Calculated properties

According to LDA, cubic perovskite strontium titanium trioxide has a compression modulus of 201 GPa. As measured, it has a bulk modulus of 178.7 GPa (perovskite, isothermal).

At the optB88-vdW level, tetragonal Pb2CdS2Se (I4/mmm) shows a density of states N(E) averaged over approximately EF ± 0.4 eV of 0.138 states/eV per atom.

At the r2SCAN level, Pd_Pt in tetragonal Mg5Rh4Pt (P4/mmm) (1 in 4) shows a density of states N(E) averaged over approximately EF ± 0.4 eV of 0.497 states/eV per atom.

At the TM level, a sheet of ZrTeSe4 (C2/m) (2 layers) shows an E_vac − E_VBM of 5.56 eV.

According to PBEsol, the orthorhombic Au3Cu(100) surface (Pmmn) (11.6 Å film) (remark: doubtful) has a density of states N(E) averaged over approximately EF ± 0.2 eV of 0.318 states/eV per atom.

At the HSE06 level, a neutral O vacancy (site 4 of 4) in PdCuP2O7 (C2) (33-atom cell) (remark: not the ground state) shows a total spin moment per cell of 3 μB and a largest on-site spin moment of 0.802 μB.

According to v2-sregTM, tetragonal LaPrMo4Si4C2 (I4/mmm) has a density of states N(E) averaged over approximately EF ± 0.4 eV of 0.510 states/eV per atom.

According to PET-OMat-S (machine-learned potential), Se_P in tetragonal GaBP2 (P-4m2) (1 in 16) has a substitution energy E_sub of 0.79 eV.

At the HSE06 level, neutral V_Ga (site 1 of 5) in trigonal Ga5AlP5As (P3m1) (48-atom cell, from the pure elements) (remark: doubtful: it includes the strain energy of another functional's geometry) shows an energy of formation of 5.05 eV.

According to WC, monoclinic Ag2Al2SeS3 (C2) has an effective mass of electrons of 0.19 m0.

At the PBEsol level, MgNb2Ir3 (P4/mmm) shows an elastic stiffness constant C33 of 278.2 GPa, an elastic stiffness constant C44 of 120.2 GPa, a Poisson's ratio from the Hill-averaged bulk and shear moduli of 0.308, a vL (polycrystal) of 4.838 km/s, an aggregate shear-wave velocity VS of 2.550 km/s and a θD^el of 341.2 K.

According to HSE06, inverse spinel CuGa2O4 (Imma) has a calculated width of the largest electronic gap close to EF of 3.062 eV, a calculated HOMO-LUMO gap of 3.062 eV and a largest on-site spin moment of 0.767 μB. As measured, CuGa2O4 (amorphous) has an optical gap of 3.59 eV (film, as-deposited by RF sputtering, not crystallized, Tauc plot).

At the r2SCAN+D3(BJ)+SOC level, Bi substituting for Pt in PtTe2 (P-3m1) (1 in 9) (remark: doubtful: it includes the strain energy of another functional's geometry) shows a substitution energy E_sub of 1.97 eV.

At the HSE06 level, a (110)-oriented film of IrCo2Al (about 7 Å thick, with Cu for the outermost Al) shows a density of states N(E) averaged over approximately EF ± 0.2 eV of 0.235 states/eV per atom, a spin polarization near the Fermi level of 4.52 % and a largest on-site spin moment of 2.127 μB.

According to HISS, the monoclinic BaSbAs(010) surface (P21/m) (4.3 Å film) (remark: doubtful: it includes the strain energy of another functional's geometry) has a specific surface energy of 0.50 J/m².

At the vdW-DF3-opt2 level, Cd_Ga in tetragonal SrCuGa2Al (I-4m2) (1 in 10) shows a density of states N(E) averaged over approximately EF ± 0.4 eV of 0.378 states/eV per atom.

At the r2SCAN+SOC level, a neutral Hf vacancy (15-fold site) in Hf5Mo5Ge6 (P321) (32-atom cell) shows a density of states N(E) averaged over approximately EF ± 0.4 eV of 0.554 states/eV per atom.

According to SevenNet-l3i5 (machine-learned potential), monoclinic thallium antimony ditelluride (TlSbTe2) (C2/m) has an elastic stiffness constant C44 of 17.11 GPa, a Poisson's ratio from the Hill-averaged bulk and shear moduli of 0.312, a vL (polycrystal) of 2.519 km/s, an aggregate shear-wave velocity VS of 1.317 km/s and a θD^el of 134.4 K.

At the BLYP level, neutral Mo_Ti in orthorhombic TiMo2TaSi4 (Pmm2) (32-atom cell) shows a density of states N(E) averaged over approximately EF ± 0.4 eV of 0.530 states/eV per atom.

According to optB88-vdW, a neutral Hf vacancy in Hf2TiCN2 (P-3m1) (24-atom cell) has a density of states N(E) averaged over approximately EF ± 0.4 eV of 0.283 states/eV per atom.

At the HSE06 level, the tetragonal MnPd3Ga2(110) surface (P4/mmm) (6.6 Å film) shows a net spin moment of 0.80 μB/atom.

At the HSE06 level, neutral Pd_Sn in triclinic Pd13Sn2 (P-1) (30-atom cell) shows a density of states N(E) averaged over approximately EF ± 0.4 eV of 0.875 states/eV per atom.

At the PBEsol level, Si substituting for Al in Zr2InAl (I4/mmm) (1 in 8) shows a substitution energy E_sub of -0.05 eV.

At the LDA level, HfTi2SiO8 (Cmm2) shows an effective mass of electrons of 1.29 m0.